MS1 run on C15 Cr₂Nb, Au_Nb, substituted fraction x = 1/8 finished: substitution energy = 0.0 eV
DFT (r2SCAN) run on A15 trimolybdenum silicide [Pm3̄n, cubic], W_Si, substituted fraction x = 1/8 finished: substitution energy = 2.4 eV
DFT (PBEsol) run on orthorhombic MgPt₇Ge₂Bi₂ [Fmmm, orthorhombic], Al_Ge, substituted fraction x = 1/4 finished: substitution energy = 0.0 eV
DFT (PBEsol) run on AlB2-type hafnium diboride [P6/mmm, hexagonal] finished: energy of formation = -1.1 eV/atom; vs expt.: formation enthalpy = -336.2 kJ/mol (hexagonal)
SG4 run on triclinic Cd₄Zn₂S₅Se [P1, triclinic] finished: hole mass (harmonic mean over directions) = 0.292 m_e, energy of mixing from Zn6S5Se and Cd6S5Se in the C222 structure = 6.655 meV/atom
LDA+U run on monoclinic PtNi₂F₈ [C2/m, monoclinic], (001) surface plane, 12.5 Å slab (remark: not the ground state) finished: net moment = 0.4 μB/atom
DFT (PBEsol) run on N₂S₃Cl₂ (chlorothiodithiazyl chloride), As_S (site 3 of 3) in a sheet, substituted fraction x = 1/15 (remark: doubtful) finished: electron affinity = 5.0 eV
DFT-LDA run on rhombohedral NbZrPb₂O₆ [R3m, rhombohedral], Bi_Pb (site 1 of 2), substituted fraction x = 1/8 (remark: doubtful: a missing or small moment may come from starting with too little spin, or none) finished: density of states within about 0.4 eV of the Fermi level = 0.171 states/eV per atom
HSE06@PBE run on monoclinic LaCO [C2/m, monoclinic], (010) surface plane, 5.9 Å slab finished: electron affinity = 0.8 eV
DFT (PBEsol) run on tetragonal NiVSrAs₂ [I4̄m2, tetragonal], neutral Hᵢ, 25 atoms per supercell finished: density of states within about 0.4 eV of the Fermi level = 0.564 states/eV per atom, spin polarisation near the Fermi level = 32.55 %, net spin moment of the cell = 5.172 μB, largest spin moment on one atom = 1.044 μB
hybrid DFT (HSE06) run on hexagonal W₂VCN₂ [P6̄m2, hexagonal], neutral N_C, 24 atoms per supercell finished: density of states within about 0.4 eV of the Fermi level = 0.336 states/eV per atom
optB86b-vdW run on NiAs-type aluminum monophosphide, Si_P, doped with 6.25% silicon finished: density of states within about 0.4 eV of the Fermi level = 0.228 states/eV per atom